First-principles data

InAuZrCl6 (P3m1) was studied in DFT-PBEsol, where its relative permittivity εr (electronic contribution, averaged over directions) equals 3.966 and its n_avg (long-wavelength limit, mean over directions) equals 1.992. BeAg2Br4 (I-42m) was studied in DFT (r2SCAN), where its relative permittivity εr (electronic contribution, averaged over directions) equals 3.428, its n_avg (long-wavelength limit, mean over directions) equals 1.851 and its linear birefringence (e-ray index minus o-ray index) equals -0.001. tetragonal rutile SnO2 was studied in GAM (remark: doubtful), where its relative permittivity εr (electronic contribution, averaged over directions) equals 4.247 and its n_avg (long-wavelength limit, mean over directions) equals 2.061. Measurements on SnO2 (P42/mnm) find an electronic permittivity of 4.1 (approximate value) and a refractive index of 2 (at 589 nm). CsRbMg3SiAs4 (P2) was studied in DFT (r2SCAN), where its relative permittivity εr (electronic contribution, averaged over directions) equals 6.260 and its n_avg (long-wavelength limit, mean over directions) equals 2.502. Within DFT (r2SCAN), Al3GaP2Sb2 (P-4m2, #115) (under uniaxial strain of +2% in the [001] direction, other dimensions fixed) (remark: doubtful) is found to have a relative permittivity εr (electronic contribution, averaged over directions) of 9.806 and a n_avg (long-wavelength limit, mean over directions) of 3.131. Within DFT-PBEsol, Cu2LuLaO2Se2 (P4mm, #99) ((100) in-plane biaxial strain of -1%) (remark: doubtful) is found to have a relative permittivity εr (electronic contribution, averaged over directions) of 8.621 and a n_avg (long-wavelength limit, mean over directions) of 2.936. strontium zinc fluoride (SrZn2F6) (C2/m, #12) was studied in r²SCAN+D3(BJ)-ATM, where its relative permittivity εr (electronic contribution, averaged over directions) equals 2.150 and its n_avg (long-wavelength limit, mean over directions) equals 1.466. La2SeSO6Cl2 (Pm, #6) was studied in DFT (r2SCAN), where its relative permittivity εr (electronic contribution, averaged over directions) equals 2.825 and its n_avg (long-wavelength limit, mean over directions) equals 1.681.